DFT results

thin-film AlN(0001) capacitor (wurtzite phase, NiO2-terminated LaNiO3(001) electrodes, short-circuited), 8 cation planes thick, cubic perovskite LaNiO3 strained to fit the film, single domain, at the interface that the polarization points away from by r²SCAN+rVV10 (remark: not checked against measurements; an electrode reconstructed; an interface reacted) -> area-normalised count of contacts from film nitrogen to electrode nickel 12.0 per nm², min. contact length (film N to electrode Ni) 1.75 angstrom, average N(film)–Ni(electrode) contact distance 1.86 angstrom, area-normalised count of contacts from film aluminum to electrode oxygen 24.0 per nm², min. contact length (film Al to electrode O) 1.78 angstrom, average Al(film)–O(electrode) contact distance 1.83 angstrom
wurtzite GaN(0001) film sandwiched between two Ni(111) electrodes under short-circuit boundary conditions, 8 cation planes thick, fcc Ni strained to fit the film, abrupt single-domain model, at the interface that the polarization points away from by r²SCAN+rVV10 (remark: not checked against measurements) -> area-normalised count of contacts from film nitrogen to electrode nickel 20.0 per nm², min. contact length (film N to electrode Ni) 1.92 angstrom, average N(film)–Ni(electrode) contact distance 2.10 angstrom, area-normalised count of contacts from film gallium to electrode nickel 17.1 per nm², min. contact length (film Ga to electrode Ni) 2.62 angstrom, average Ga(film)–Ni(electrode) contact distance 2.73 angstrom